Computed values

r²SCAN run on bare monoclinic HfO2(-111), one impact of a neutral 25 eV Br atom, incident along the normal, on a line that passes 0.80 Å from O 1.2 Å below the top and 1.59 Å from Hf 1.2 Å below the top, slab at 0 K (remark: not checked against measurements; one trajectory, not a mean) finished: ΔE_final of the relaxed Br-holding slab and everything that left it, at rest, relative to the untouched slab plus free Br = -0.85 eV